First-principles data

Calculations on amorphous InGaZnO4 of low density (5.53 g/cm³) (defect-free) with r2SCAN meta-GGA (remark: such values missed their lab check; a learned potential made the glass) yield a mean size of the quadrupole coupling C_Q of ⁶⁷Zn (highest of 8 quenched samples) of 26.8 MHz, a scatter (1σ) of the mean size of the quadrupole coupling C_Q of ⁶⁷Zn (over 8 quenched samples) of 1.8 MHz, a mean size of the quadrupole coupling C_Q of ⁷¹Ga (mean over 8 quenched samples) of 16.3 MHz, a mean size of the quadrupole coupling C_Q of ⁷¹Ga (lowest of 8 quenched samples) of 14.5 MHz, a mean size of the quadrupole coupling C_Q of ⁷¹Ga (highest of 8 quenched samples) of 17.5 MHz and a scatter (1σ) of the mean size of the quadrupole coupling C_Q of ⁷¹Ga (over 8 quenched samples) of 1.0 MHz.